Relaxed structures from a DFT study of these cases:
- an N vacancy with added 2 F near the interface of Si3N4 on the polar faces of GaN
- an N vacancy near the interface of Si3N4 on the polar faces of GaN

They can include metastable forms and reference structures, such as a clean host or a free molecule. Learned potentials proposed many of the starting structures, and made any amorphous part.

A periodic cell (F2Ga75H21N145Si50, net moment 1 μB), relaxed in r2SCAN:
293
Lattice="11.4786 0 0 -0.4415 11.4701 0 -0.2932 -0.2245 23.9293" pbc="T T T"
H 7.396 10.472 0.081
N 0.052 6.602 0.54
N 0.771 3.448 0.662
N 9.199 4.421 0.719
N 9.997 1.271 0.779
N 6.198 5.033 0.802
N 3.077 5.767 0.841
N 2.169 8.865 0.844
N 4.311 11.084 0.824
N 1.713 0.478 0.856
N 6.985 2.014 0.883
N 8.334 7.401 0.941
N 5.264 8.085 0.915
N 10.535 9.673 0.856
N 3.995 2.722 0.954
N 7.418 10.434 1.086
Ga 0.386 1.672 1.407
Ga 8.694 2.557 1.428
Ga 2.577 4.051 1.359
Ga 11.015 4.814 1.364
Ga 4.766 6.266 1.422
Ga 1.801 7.022 1.351
Ga 10.17 7.848 1.36
Ga 0.857 10.215 1.396
Ga 6.529 0.307 1.502
Ga 3.401 0.914 1.497
Ga 7.906 5.619 1.499
Ga 3.919 9.335 1.527
Ga 9.216 10.96 1.511
Ga 5.778 3.256 1.562
Ga 6.998 8.635 1.563
N 2.568 3.995 3.347
N 10.995 4.812 3.305
N 1.708 7.09 3.34
N 10.129 7.85 3.327
N 3.483 0.956 3.44
N 0.359 1.739 3.376
N 8.782 2.531 3.395
N 7.901 5.574 3.414
N 4.824 6.32 3.392
N 3.916 9.37 3.439
N 0.828 10.136 3.375
N 9.223 10.929 3.434
N 6.537 0.214 3.453
N 5.68 3.294 3.477
N 7.007 8.623 3.476
Ga 1.692 0.455 4.019
Ga 3.897 2.753 4.038
Ga 0.823 3.51 4.004
Ga 9.238 4.298 4.021
Ga 3.029 5.793 3.962
Ga -0.034 6.587 4.001
Ga 8.37 7.361 4.036
Ga 2.127 8.861 4.029
Ga 10.559 9.638 4.022
Ga 10.099 1.252 4.055
Ga 7.012 2.003 4.053
Ga 6.127 5.07 4.068
Ga 5.235 8.086 4.071
Ga 7.443 10.426 4.066
Ga 4.347 11.163 4.088
N 3.028 5.8 5.935
N 1.693 0.459 5.985
N 10.1 1.231 6.006
N 7.008 1.989 5.998
N 3.902 2.751 5.989
N 0.819 3.513 5.96
N 9.229 4.29 5.966
N 6.127 5.049 5.998
N -0.058 6.578 5.953
N 8.353 7.357 5.974
N 5.232 8.098 6.003
N 2.134 8.874 5.977
N 10.543 9.646 5.971
N 7.45 10.416 6.004
N 4.344 11.163 6.025
Ga 6.556 0.207 6.639
Ga 3.45 0.973 6.638
Ga 0.39 1.737 6.647
Ga 8.77 2.505 6.618
Ga 5.67 3.257 6.614
Ga 2.581 4.029 6.612
Ga 10.996 4.793 6.605
Ga 7.896 5.568 6.586
Ga 4.781 6.306 6.611
Ga 1.718 7.08 6.587
Ga 10.117 7.874 6.614
Ga 7.006 8.623 6.6
Ga 3.897 9.371 6.621
Ga 0.821 10.152 6.643
Ga 9.222 10.91 6.633
N 7.883 5.572 8.515
N 1.719 7.083 8.528
N 6.998 8.625 8.536
N 6.544 0.192 8.587
N 3.448 0.971 8.59
N 0.394 1.73 8.614
N 8.759 2.501 8.563
N 5.663 3.242 8.559
N 2.579 4.02 8.567
N 11 4.791 8.552
N 4.786 6.29 8.553
N 10.115 7.902 8.56
N 3.895 9.357 8.556
N 0.823 10.151 8.608
N 9.216 10.907 8.588
Ga 9.21 4.308 9.132
Ga -0.049 6.601 9.143
Ga 8.339 7.357 9.133
Ga 5.234 8.082 9.148
Ga 10.088 1.227 9.203
Ga 6.987 1.98 9.198
Ga 3.897 2.753 9.23
Ga 6.129 5.021 9.163
Ga 3.014 5.8 9.204
Ga 2.139 8.851 9.218
Ga 7.443 10.395 9.199
Ga 4.313 11.139 9.189
Ga 1.712 0.446 9.297
Ga 0.838 3.516 9.254
Ga 10.55 9.679 9.293
N 9.197 4.347 11.048
N 8.345 7.38 11.043
N 10.059 1.242 11.138
N 6.142 4.983 11.109
N 3.006 5.797 11.146
N -0.06 6.633 11.059
N 5.245 8.044 11.078
N 4.267 11.088 11.121
N 6.981 1.953 11.158
N 3.894 2.756 11.181
N 0.828 3.527 11.247
N 2.15 8.818 11.163
N 7.423 10.391 11.158
N 1.72 0.431 11.28
N 10.555 9.743 11.319
Ga 6.469 0.147 11.72
Ga 8.762 2.568 11.672
Ga 10.957 4.866 11.65
Ga 7.868 5.625 11.715
Ga 4.798 6.249 11.702
Ga 10.091 7.899 11.733
Ga 6.995 8.587 11.705
Ga 5.668 3.217 11.781
Ga 1.675 7.044 11.809
Ga 3.928 9.274 11.754
Ga 3.494 0.964 11.873
Ga 0.344 1.711 11.852
Ga 2.604 4.051 11.929
Ga 9.118 10.998 11.867
Ga 0.939 10.092 11.986
H 0.179 1.53 13.387
N 6.072 -0.04 13.546
H 3.81 1.144 13.457
N 8.88 2.964 13.514
N 10.779 5.189 13.576
N 8.071 5.78 13.631
N 5.024 6.092 13.592
N 9.993 7.812 13.627
N 6.981 8.286 13.593
N 1.399 7.106 13.73
N 4.073 8.65 13.733
N 2.963 4.27 13.797
N 8.985 -0.019 13.893
N 5.577 3.128 13.859
N 1.653 9.791 13.882
H -0.024 4.531 13.994
H 6.552 3.361 14.082
Si 9.128 4.567 14.068
Si 8.394 7.42 14.143
H 4.265 9.591 14.111
Si -0.223 6.823 14.25
Si 5.5 7.597 14.19
Si 4.569 4.643 14.347
H 0.472 2.692 14.391
H 9.308 10.959 14.417
Si 2.402 8.301 14.461
Si 5.56 1.307 14.556
Si 8.792 1.709 14.65
Si 6.934 11.154 14.613
N 0.572 3.395 15.128
Si 0.972 10.58 15.151
N 7.231 1.358 15.255
Si 2.19 3.904 15.265
N 1.574 0.792 15.408
N 10.725 10.596 15.449
N 9.196 4.302 15.734
N 10.116 1.827 15.75
N 8.448 7.848 15.849
N 4.631 0.446 15.9
N 3.371 2.736 15.858
N 5.673 7.641 15.901
N 6.575 10.169 15.939
Si -0.09 0.773 16.034
N -0.388 6.771 15.994
Si 10.618 3.435 16.127
N 4.723 4.833 16.076
N 2.791 8.024 16.158
Si 3.013 1.173 16.281
H 9.049 5.096 16.343
N 1.972 5.249 16.394
Si 7.013 8.575 16.443
N 1.281 10.018 16.809
Si 9.8 7.565 16.861
Si 4.354 7.928 16.898
Si 5.235 10.86 16.918
Si 4.56 3.345 16.963
H 6.431 2.038 17.091
Si 0.517 5.753 17.133
Si -0.393 10.173 17.105
Si 3.464 5.387 17.2
N 4.21 9.573 17.524
N -0.383 4.208 17.557
Si 2.477 9.178 17.59
N -0.186 0.302 17.709
N 5.691 2.361 17.718
H 6.81 6.045 17.812
N 10.303 8.923 17.846
N 2.555 1.341 17.941
N 9.399 6.438 18.071
N 4.055 6.698 18.102
N 6.742 0.108 18.19
N 3.537 3.999 18.2
N 7.017 8.748 18.154
H 1.876 0.673 18.282
N 0.612 6.765 18.57
N 9.535 2.248 18.774
Si 7.92 6.01 18.774
H 8.527 2.244 18.894
Si 10.038 3.913 18.938
Si 7.287 10.356 18.86
Si 10.263 0.702 18.995
Si 2.75 2.718 18.953
Si 5.804 1.289 19.178
N 8.365 4.457 19.325
N 2.047 8.92 19.348
N 8.918 10.691 19.293
Si 10.571 6.521 19.355
Si 10.065 9.337 19.535
Si 6.477 8.123 19.729
Si 4.265 6.273 19.823
Si 1.592 7.311 19.939
N 4.907 -0.114 20.006
N 1.467 3.109 20.019
N 10.931 4.959 20.009
N 3.972 2.239 20.071
N 5.437 4.913 20.16
N 7.497 6.866 20.233
N 2.556 5.901 20.288
N 9.895 7.813 20.279
N 4.867 7.911 20.282
N 6.627 9.747 20.337
N 6.487 2.474 20.363
Si 7.157 4.063 20.437
N 10.963 1.061 20.468
N -0.108 10.016 20.496
Si 1.139 4.692 20.595
Si 1.642 10.166 20.619
N 2.086 0.443 20.768
Si 4.989 3.368 20.759
Si 4.714 9.697 20.82
Si 3.762 0.741 20.903
Si 0.925 1.746 21.01
H -0.547 10.7 21.115
Si 8.706 7.349 21.456
H 0.078 8.159 21.531
N 0.676 7.334 21.558
N 3.065 9.901 21.713
Si 7.187 9.989 21.975
H 7.407 0.797 22.208
N 7.403 4.368 22.159
N 8.221 0.184 22.305
N 0.676 4.699 22.282
N 9.564 5.982 22.346
N 8.18 8.678 22.35
N 4.802 3.637 22.446
N 5.467 9.988 22.438
N 4.262 0.921 22.539
F 2.491 2.784 22.63
N 9.885 2.833 22.562
H 5.558 6.19 22.601
F 10.8 0.06 22.732
Si -0.164 6.162 22.651
Si 0.183 3.118 22.814
Si 9.564 1.09 22.934
Si 8.952 4.343 22.864
Si 5.919 4.809 22.977
Si 4.056 10.762 23.007
Si 3.944 2.418 23.212
H 5.007 7.938 23.825
H 1.944 8.655 23.751
H 10.145 9.496 23.769
H 7.988 7.338 23.857

A periodic cell (F2Ga75H21N145Si50, net moment 1 μB), relaxed in r2SCAN:
293
Lattice="11.4786 0 0 -0.4415 11.4701 0 -0.2932 -0.2245 23.9293" pbc="T T T"
H 7.391 10.439 0.047
N 0.058 6.609 0.535
N 10.074 1.274 0.604
N 0.791 3.492 0.714
N 9.201 4.42 0.694
N 1.73 0.484 0.841
N 6.994 2.002 0.842
N 6.198 5.025 0.789
N 3.088 5.778 0.84
N 2.183 8.868 0.835
N 4.318 11.089 0.808
N 3.983 2.728 0.937
N 8.342 7.391 0.936
N 5.283 8.09 0.904
N 10.555 9.649 0.856
N 7.442 10.435 1.052
Ga 8.745 2.507 1.302
Ga 0.377 1.661 1.372
Ga 2.604 4.072 1.394
Ga 10.99 4.843 1.387
Ga 4.78 6.274 1.415
Ga 1.809 7.031 1.35
Ga 10.171 7.849 1.367
Ga 0.867 10.22 1.382
Ga 9.251 10.999 1.415
Ga 6.548 0.299 1.473
Ga 3.411 0.916 1.493
Ga 5.79 3.239 1.53
Ga 7.904 5.606 1.486
Ga 3.933 9.339 1.514
Ga 7.02 8.641 1.553
N 8.801 2.522 3.322
N 10.999 4.822 3.312
N 1.715 7.095 3.338
N 10.136 7.85 3.328
N 6.549 0.211 3.427
N 3.496 0.96 3.433
N 0.372 1.744 3.351
N 5.691 3.29 3.45
N 2.583 4.003 3.362
N 7.907 5.571 3.402
N 4.834 6.324 3.386
N 3.927 9.372 3.428
N 0.841 10.142 3.363
N 9.237 10.94 3.373
N 7.02 8.625 3.465
Ga 1.7 0.462 4.004
Ga 10.106 1.253 4.02
Ga 7.036 2.003 4.01
Ga 3.914 2.754 4.034
Ga 0.83 3.509 3.994
Ga 9.237 4.279 3.995
Ga 3.041 5.804 3.966
Ga -0.027 6.595 4.006
Ga 8.376 7.358 4.028
Ga 2.136 8.868 4.021
Ga 10.561 9.652 3.994
Ga 7.466 10.434 4.034
Ga 6.134 5.065 4.053
Ga 5.249 8.092 4.061
Ga 4.362 11.165 4.075
N 9.233 4.286 5.946
N 3.035 5.807 5.936
N 1.701 0.464 5.974
N 10.108 1.233 5.981
N 7.02 1.992 5.969
N 3.912 2.755 5.984
N 0.826 3.516 5.951
N 6.133 5.05 5.986
N -0.05 6.582 5.955
N 8.359 7.357 5.967
N 5.24 8.102 5.995
N 2.142 8.879 5.97
N 10.549 9.652 5.951
N 7.463 10.42 5.981
N 4.354 11.166 6.015
Ga 6.57 0.212 6.619
Ga 3.458 0.975 6.628
Ga 0.395 1.74 6.633
Ga 8.779 2.503 6.601
Ga 5.683 3.256 6.6
Ga 2.588 4.032 6.604
Ga 10.999 4.793 6.594
Ga 7.904 5.567 6.574
Ga 4.791 6.309 6.604
Ga 1.726 7.087 6.587
Ga 10.122 7.882 6.603
Ga 7.015 8.63 6.587
Ga 3.905 9.376 6.614
Ga 0.825 10.157 6.629
Ga 9.23 10.915 6.617
N 5.672 3.244 8.549
N 11.003 4.794 8.545
N 7.889 5.573 8.507
N 4.792 6.294 8.549
N 1.724 7.091 8.529
N 7.002 8.63 8.527
N 6.552 0.197 8.575
N 3.453 0.974 8.582
N 0.399 1.733 8.605
N 8.766 2.503 8.551
N 2.584 4.024 8.561
N 10.119 7.908 8.552
N 3.898 9.361 8.552
N 0.827 10.155 8.599
N 9.222 10.912 8.577
Ga 9.214 4.308 9.127
Ga -0.046 6.605 9.137
Ga 8.343 7.361 9.123
Ga 5.239 8.087 9.141
Ga 10.094 1.23 9.197
Ga 6.996 1.983 9.19
Ga 3.904 2.757 9.22
Ga 0.841 3.519 9.246
Ga 6.135 5.024 9.155
Ga 3.018 5.805 9.198
Ga 2.141 8.86 9.219
Ga 7.45 10.4 9.191
Ga 4.322 11.144 9.179
Ga 1.716 0.449 9.289
Ga 10.554 9.684 9.285
N 9.199 4.346 11.047
N 8.345 7.382 11.035
N 10.065 1.244 11.136
N 6.143 4.987 11.104
N 3.005 5.803 11.142
N -0.059 6.637 11.055
N 5.245 8.048 11.075
N 4.275 11.094 11.114
N 6.989 1.959 11.156
N 3.898 2.76 11.175
N 0.829 3.529 11.242
N 2.147 8.831 11.172
N 7.429 10.395 11.155
N 1.723 0.433 11.274
N 10.557 9.746 11.316
Ga 10.96 4.87 11.647
Ga 6.476 0.153 11.714
Ga 8.77 2.567 11.68
Ga 7.871 5.627 11.708
Ga 4.798 6.251 11.698
Ga 10.092 7.902 11.727
Ga 6.996 8.59 11.699
Ga 3.93 9.282 11.749
Ga 5.671 3.221 11.775
Ga 1.675 7.051 11.809
Ga 3.497 0.969 11.863
Ga 0.35 1.713 11.852
Ga 2.604 4.054 11.922
Ga 9.124 11 11.866
Ga 0.933 10.103 12.001
H 0.198 1.517 13.388
N 6.087 -0.029 13.542
H 3.806 1.138 13.451
N 8.911 2.954 13.528
N 10.78 5.197 13.576
N 8.07 5.778 13.624
N 5.011 6.094 13.592
N 9.987 7.819 13.623
N 6.971 8.282 13.587
N 1.393 7.119 13.73
N 4.053 8.667 13.735
N 2.955 4.267 13.795
N 9.002 -0.017 13.914
N 5.576 3.13 13.86
N 1.59 9.809 13.933
H -0.024 4.535 13.992
H 6.548 3.369 14.088
Si 9.133 4.569 14.066
Si 8.388 7.419 14.138
H 4.256 9.605 14.117
Si -0.228 6.832 14.25
Si 5.485 7.603 14.185
Si 4.559 4.642 14.347
H 0.455 2.664 14.412
Si 2.38 8.323 14.47
H 9.312 10.963 14.456
Si 5.567 1.31 14.554
Si 6.942 11.157 14.615
Si 8.808 1.706 14.674
N 0.555 3.394 15.123
Si 0.911 10.589 15.219
N 7.236 1.36 15.265
Si 2.175 3.898 15.258
N 1.53 0.798 15.483
N 10.678 10.623 15.593
N 9.19 4.313 15.733
N 10.097 1.829 15.828
N 8.445 7.85 15.844
N 4.633 0.443 15.897
N 3.359 2.729 15.853
N 5.666 7.636 15.895
N 6.57 10.161 15.928
N -0.395 6.781 15.996
Si 10.612 3.447 16.133
N 4.708 4.824 16.08
Si -0.115 0.788 16.192
N 2.782 8.031 16.162
Si 3.011 1.167 16.286
H 9.05 5.111 16.34
N 1.952 5.245 16.389
Si 7.01 8.569 16.435
Si 9.791 7.573 16.868
Si 4.351 7.919 16.895
N 1.273 10.025 16.87
Si 5.238 10.849 16.911
Si 4.54 3.335 16.969
H 6.394 2.021 17.064
Si 0.496 5.748 17.133
Si 3.443 5.381 17.194
Si -0.389 10.189 17.232
N 4.218 9.565 17.528
N 11.072 4.21 17.569
Si 2.484 9.163 17.597
N 5.678 2.346 17.719
H 6.785 6.049 17.798
N -0.183 0.313 17.899
N 10.29 8.905 17.888
N 2.588 1.333 17.95
N 9.378 6.43 18.061
N 4.041 6.688 18.096
N 7.021 8.732 18.147
N 6.782 0.094 18.174
H 8.68 2.213 18.215
N 3.505 3.991 18.197
H 1.964 0.624 18.307
N 0.586 6.737 18.58
N 9.501 2.215 18.814
Si 7.896 6.005 18.759
Si 7.3 10.327 18.864
Si 2.723 2.715 18.955
Si 9.998 3.879 18.956
Si 10.212 0.713 19.209
Si 5.871 1.263 19.16
N 8.329 4.444 19.292
N 2.075 8.866 19.34
Si 10.54 6.494 19.352
N 8.912 10.652 19.38
Si 10.065 9.295 19.58
Si 6.455 8.101 19.721
Si 4.251 6.256 19.818
Si 1.581 7.274 19.932
N 4.911 -0.073 19.977
N 1.351 3.046 19.985
N 10.891 4.932 20.023
N 3.851 2.298 20.153
N 5.419 4.901 20.151
N 7.476 6.848 20.225
N 2.532 5.85 20.265
N 9.877 7.769 20.292
N 4.847 7.898 20.281
N 6.591 9.729 20.318
N 6.432 2.463 20.36
Si 7.138 4.034 20.416
N -0.075 9.923 20.506
Si 1.093 4.663 20.578
Si 1.654 10.097 20.593
N 2.067 0.392 20.652
N 10.78 1.066 20.799
Si 0.869 1.609 20.84
Si 4.949 3.369 20.76
Si 4.724 9.713 20.804
Si 3.739 0.752 20.868
H -0.48 10.674 21.067
Si 8.68 7.335 21.454
H 0.105 8.176 21.515
N 0.682 7.335 21.552
N 3.075 9.91 21.685
Si 7.198 10.004 21.941
N 7.4 4.334 22.143
N 8.3 0.165 22.199
H 7.51 0.81 22.25
N 0.718 4.74 22.283
N 9.559 5.993 22.348
N 8.15 8.666 22.331
N 4.743 3.647 22.446
N 5.475 10.038 22.417
N 4.186 0.921 22.519
N 9.981 2.917 22.53
Si 9.811 0.995 22.557
F 2.358 2.705 22.633
Si -0.167 6.195 22.649
H 5.573 6.174 22.583
Si 8.96 4.362 22.842
F 10.415 11.209 22.793
Si 0.157 3.273 22.935
Si 5.909 4.788 22.966
Si 4.052 10.78 22.992
Si 3.869 2.422 23.189
H 1.955 8.653 23.743
H 5.025 7.937 23.814
H 10.19 9.468 23.769
H 7.998 7.332 23.853

A periodic cell (F2Ga75H21N145Si50, charge -1), relaxed in r2SCAN:
293
Lattice="11.4786 0 0 -0.4415 11.4701 0 -0.2932 -0.2245 23.9293" pbc="T T T"
H 7.492 10.381 0.055
N 0.062 6.598 0.533
N 0.785 3.454 0.662
N 9.213 4.416 0.685
N 6.216 5.031 0.799
N 3.093 5.767 0.845
N 2.186 8.863 0.845
N 4.332 11.085 0.811
N 1.745 0.481 0.871
N 7.001 2.007 0.865
N 8.351 7.394 0.941
N 5.286 8.085 0.913
N 10.559 9.664 0.862
N 10.082 1.268 0.988
N 4.005 2.728 0.957
N 7.46 10.423 1.061
Ga 1.811 7.02 1.342
Ga 0.378 1.653 1.415
Ga 8.756 2.49 1.36
Ga 2.58 4.05 1.359
Ga 11.016 4.797 1.356
Ga 4.784 6.264 1.419
Ga 10.188 7.852 1.356
Ga 0.87 10.224 1.396
Ga 6.573 0.294 1.468
Ga 3.425 0.914 1.501
Ga 7.932 5.601 1.49
Ga 3.937 9.338 1.516
Ga 9.259 11.004 1.505
Ga 5.805 3.242 1.551
Ga 7.025 8.638 1.562
N 11.005 4.807 3.303
N 1.72 7.088 3.339
N 10.144 7.843 3.327
N 6.561 0.203 3.435
N 3.51 0.953 3.447
N 0.411 1.743 3.421
N 8.774 2.541 3.405
N 2.583 3.999 3.351
N 7.915 5.574 3.409
N 4.839 6.318 3.392
N 3.932 9.367 3.433
N 0.845 10.134 3.383
N 5.691 3.291 3.471
N 7.019 8.617 3.476
N 9.234 10.898 3.463
Ga 1.715 0.455 4.023
Ga 10.112 1.252 3.995
Ga 7.031 1.998 4.036
Ga 3.911 2.754 4.03
Ga 0.839 3.507 4.008
Ga 9.245 4.285 4.014
Ga 3.043 5.793 3.954
Ga -0.023 6.579 3.993
Ga 8.385 7.358 4.027
Ga 2.141 8.86 4.021
Ga 10.572 9.634 4.022
Ga 6.143 5.064 4.057
Ga 5.25 8.084 4.062
Ga 7.465 10.422 4.062
Ga 4.374 11.161 4.077
N 3.039 5.8 5.935
N 1.712 0.453 5.997
N 10.111 1.23 5.99
N 7.013 1.984 5.997
N 3.912 2.752 5.99
N 0.832 3.52 5.972
N 9.24 4.293 5.97
N 6.138 5.048 5.994
N -0.047 6.577 5.953
N 8.363 7.356 5.973
N 5.242 8.096 6.001
N 2.148 8.871 5.976
N 10.561 9.64 5.98
N 7.457 10.413 6.01
N 4.358 11.16 6.022
Ga 6.568 0.206 6.633
Ga 3.464 0.972 6.632
Ga 0.396 1.734 6.627
Ga 8.784 2.498 6.596
Ga 5.681 3.254 6.604
Ga 2.592 4.029 6.608
Ga 11.005 4.793 6.602
Ga 7.907 5.567 6.579
Ga 4.792 6.304 6.601
Ga 1.729 7.079 6.58
Ga 10.128 7.872 6.609
Ga 7.017 8.623 6.593
Ga 3.909 9.37 6.614
Ga 0.834 10.149 6.639
Ga 9.236 10.914 6.612
N 7.888 5.572 8.514
N 1.726 7.085 8.528
N 7.003 8.624 8.535
N 6.55 0.192 8.589
N 3.457 0.972 8.591
N 0.401 1.73 8.61
N 8.766 2.501 8.555
N 5.67 3.243 8.556
N 2.587 4.021 8.569
N 11.006 4.792 8.555
N 4.791 6.291 8.55
N 10.12 7.901 8.56
N 3.901 9.357 8.555
N 0.831 10.15 8.611
N 9.224 10.907 8.581
Ga 9.214 4.305 9.123
Ga -0.043 6.601 9.139
Ga 8.344 7.357 9.125
Ga 5.239 8.083 9.14
Ga 10.095 1.227 9.191
Ga 6.996 1.982 9.188
Ga 3.905 2.754 9.224
Ga 0.843 3.514 9.245
Ga 6.134 5.022 9.155
Ga 3.019 5.801 9.198
Ga 2.144 8.853 9.216
Ga 7.452 10.396 9.189
Ga 4.321 11.14 9.183
Ga 1.718 0.447 9.288
Ga 10.555 9.68 9.282
N 9.198 4.347 11.044
N 8.345 7.381 11.037
N 10.063 1.242 11.133
N 6.143 4.985 11.105
N 3.005 5.8 11.142
N -0.059 6.636 11.057
N 5.244 8.045 11.074
N 4.271 11.09 11.118
N 6.986 1.957 11.155
N 3.897 2.758 11.179
N 0.829 3.527 11.244
N 2.149 8.823 11.167
N 7.427 10.392 11.155
N 1.723 0.432 11.278
N 10.557 9.745 11.316
Ga 10.958 4.867 11.644
Ga 6.474 0.151 11.711
Ga 8.767 2.567 11.667
Ga 7.87 5.626 11.705
Ga 4.798 6.249 11.696
Ga 10.092 7.901 11.724
Ga 6.994 8.588 11.696
Ga 3.929 9.277 11.748
Ga 0.347 1.711 11.848
Ga 5.671 3.221 11.776
Ga 1.675 7.047 11.808
Ga 3.497 0.967 11.865
Ga 2.603 4.053 11.922
Ga 9.122 10.998 11.86
Ga 0.936 10.098 11.99
H 0.184 1.525 13.383
N 6.077 -0.031 13.538
H 3.817 1.147 13.454
N 8.893 2.96 13.512
N 10.774 5.196 13.572
N 8.066 5.78 13.622
N 5.012 6.092 13.588
N 9.984 7.818 13.618
N 6.969 8.283 13.583
N 1.39 7.115 13.726
N 4.057 8.659 13.73
N 2.953 4.272 13.792
N 8.99 -0.018 13.899
N 5.572 3.133 13.859
N 1.616 9.802 13.905
H -0.029 4.536 13.989
H 6.545 3.368 14.088
Si 9.126 4.568 14.06
Si 8.385 7.421 14.133
H 4.255 9.598 14.112
Si -0.232 6.831 14.245
Si 5.485 7.6 14.181
Si 4.557 4.644 14.347
H 0.46 2.678 14.393
H 9.306 10.964 14.435
Si 5.553 1.31 14.547
Si 2.384 8.314 14.464
Si 6.933 11.16 14.61
Si 8.797 1.708 14.652
N 0.557 3.397 15.116
Si 0.938 10.587 15.184
N 7.23 1.363 15.254
Si 2.175 3.905 15.258
N 1.549 0.797 15.439
N 10.698 10.614 15.521
N 9.181 4.304 15.725
N 10.106 1.828 15.775
N 3.355 2.735 15.85
N 8.438 7.855 15.835
N 4.624 0.447 15.89
N 5.658 7.64 15.889
N 6.562 10.166 15.924
N -0.401 6.784 15.987
Si -0.102 0.785 16.11
Si 10.61 3.444 16.121
N 4.703 4.832 16.076
N 2.776 8.031 16.155
Si 3.005 1.174 16.285
H 9.044 5.103 16.332
N 1.95 5.254 16.382
Si 7.001 8.572 16.427
N 1.275 10.027 16.838
Si 9.786 7.577 16.857
Si 4.342 7.925 16.892
Si 5.224 10.857 16.907
Si 4.531 3.345 16.968
H 6.383 2.025 17.064
Si 0.494 5.756 17.128
Si 3.438 5.388 17.197
Si -0.393 10.188 17.17
N 11.069 4.223 17.547
N 4.204 9.571 17.52
Si 2.471 9.171 17.6
N 5.667 2.357 17.713
N -0.182 0.319 17.803
H 6.776 6.071 17.802
N 2.57 1.342 17.944
N 10.292 8.918 17.856
N 9.37 6.442 18.052
N 4.036 6.699 18.093
N 7.004 8.737 18.134
N 6.747 0.107 18.166
H 8.607 2.268 18.156
N 3.499 3.998 18.192
H 1.937 0.645 18.311
N 0.583 6.75 18.57
N 9.466 2.24 18.695
Si 7.889 6.026 18.76
Si 7.279 10.341 18.836
Si 9.983 3.899 18.922
Si 2.704 2.726 18.96
Si 10.196 0.735 19.055
Si 5.831 1.281 19.165
N 8.315 4.46 19.28
Si 10.536 6.506 19.344
N 2.049 8.895 19.342
N 8.9 10.676 19.297
Si 10.057 9.321 19.55
Si 6.443 8.116 19.716
Si 4.238 6.271 19.821
Si 1.57 7.294 19.937
N 4.882 -0.062 19.98
N 1.358 3.076 19.969
N 10.873 4.941 19.999
N 3.87 2.298 20.131
N 5.408 4.916 20.148
N 7.474 6.874 20.224
N 2.528 5.878 20.267
N 9.874 7.794 20.268
N 4.837 7.914 20.276
N 6.578 9.748 20.293
N 6.437 2.479 20.352
Si 7.128 4.058 20.411
N -0.105 9.964 20.5
N 10.776 1.105 20.609
Si 1.081 4.667 20.578
Si 1.629 10.149 20.606
N 2.033 0.435 20.71
Si 4.951 3.379 20.765
Si 4.706 9.733 20.798
Si 3.71 0.766 20.886
Si 0.846 1.717 20.995
H -0.501 10.765 20.991
Si 8.687 7.367 21.449
N 0.665 7.331 21.547
H 0.078 8.165 21.524
N 3.067 9.927 21.687
Si 7.189 10.051 21.903
N 8.264 0.254 22.04
H 7.462 0.882 22.105
Si 9.765 1.137 22.069
N 7.399 4.368 22.128
N 0.663 4.703 22.266
N 9.548 6.008 22.343
N 8.168 8.731 22.296
N 5.478 10.064 22.402
N 4.196 0.936 22.527
N 9.897 2.887 22.479
N 4.802 3.645 22.453
F 2.47 2.842 22.641
Si -0.175 6.166 22.648
H 5.569 6.189 22.601
F 10.759 0.074 22.799
Si 0.183 3.124 22.828
Si 8.951 4.347 22.835
Si 5.929 4.806 22.976
Si 4.055 10.794 22.995
Si 3.919 2.438 23.211
H 5.03 7.929 23.823
H 1.953 8.657 23.752
H 10.168 9.516 23.777
H 8.004 7.309 23.857
